{"compound": "monoclinic ZrO2", "space_group": "P21/c", "method": "r2SCAN", "temperature derivative of the energy gap near 300 K at constant lattice parameters, from r2SCAN lattice dynamics [meV/K]": -0.442}
{"compound": "Ba2YGaTe5", "space_group": "Cmc21", "method": "r2SCAN", "temperature derivative of the energy gap near 300 K at constant lattice parameters, from r2SCAN lattice dynamics [meV/K]": -0.445}
{"compound": "zinc-blende ZnSe", "space_group": "F-43m", "method": "r2SCAN", "temperature derivative of the energy gap near 300 K at constant lattice parameters, from r2SCAN lattice dynamics [meV/K]": -0.358}